DFT results

Ag8In3 [C2/m, monoclinic] / DFT-r2SCAN / density: 9.85 g/cm³ / energy above competing phases: 8 meV/atom / cohesive energy: 2.78 eV/atom / states at Fermi level: 0.27 per eV per atom
BaSrGdBiO6 (010) surface [P21, monoclinic] / r²SCAN+rVV10 / surface energy: 1.33 J/m²
Pd5Cd3 [Cmmm, orthorhombic] / DFT-r2SCAN / formation energy: -0.39 eV per atom
Ta11Cr4 [P42/mnm, tetragonal] / DFT-r2SCAN / mean energy of a set of vacancies: 2.99 eV
ThFe4Co [P-6m2] / DFT-r2SCAN / formation energy: -0.03 eV per atom
Bi3SbSe6 (001) surface [P21/m, monoclinic] / r²SCAN+rVV10 / surface energy: 0.29 J/m²
Mg2PN3 [Cc, monoclinic] / DFT-r2SCAN / formation energy: -1.04 eV per atom
defect chalcopyrite CdAl2Se4 [I-4, tetragonal] / r²SCAN+rVV10 / formation energy: -0.96 eV per atom